Calculated properties

BH3 on unpassivated, bare Mo(110), intact molecule, surface coverage 0.89 nm^-2 by vdW-DF2 -> shortest B(adsorbate)-Mo(surface) bond length 2.36 Å